formula; symmetry; functional; result
Ta₂NbGa; P4/mmm; r²SCAN; D(EF) with spin-orbit interaction 0.51 per eV per atom
La₅Al₂Sn₂; Cmce; r²SCAN; D(EF) with spin-orbit interaction 0.67 per eV per atom
CrAu₆In; P4/mmm; r²SCAN; D(EF) with spin-orbit interaction 0.32 per eV per atom
Ti₂MoAu₂; Cmmm; r²SCAN; D(EF) with spin-orbit interaction 0.56 per eV per atom
InHf₄S₈; R-3m; r²SCAN+rVV10; D(EF) with spin-orbit interaction 0.31 per eV per atom
Mg₂PtGe; P6₃/mmc; r²SCAN; D(EF) with spin-orbit interaction 0.18 per eV per atom
WZnAl₂; I4/mmm; r²SCAN; "D(EF) with spin-orbit interaction 0.06 per eV per atom; cohesive energy including spin-orbit coupling 4.20 eV/atom"
HfTiZn; P4/mmm; r²SCAN; "D(EF) with spin-orbit interaction 0.77 per eV per atom; cohesive energy including spin-orbit coupling 4.22 eV/atom"
ZrPt₂Cu₂; C2/m; r²SCAN; "D(EF) with spin-orbit interaction 0.47 per eV per atom; cohesive energy including spin-orbit coupling 5.33 eV/atom"
In14GaBi; P4/mmm; r²SCAN; D(EF) with spin-orbit interaction 0.43 per eV per atom
Mg2NiPt; Cmmm; r²SCAN; "D(EF) with spin-orbit interaction 0.24 per eV per atom; cohesive energy including spin-orbit coupling 3.77 eV/atom"
Co₂₁Sn₂B₆; Fm-3m; r²SCAN; D(EF) with spin-orbit interaction 0.92 per eV per atom
ThFe₄Al₈; I4/mmm; r²SCAN; D(EF) with spin-orbit interaction 0.50 per eV per atom
La2Pt4SnSi3; P-4m2; r²SCAN; D(EF) with spin-orbit interaction 0.53 per eV per atom
Sc₂Au₃Zn; P-3m1; r²SCAN; D(EF) with spin-orbit interaction 0.46 per eV per atom
SrIn₆Sn; Cmmm; r²SCAN; D(EF) with spin-orbit interaction 0.48 per eV per atom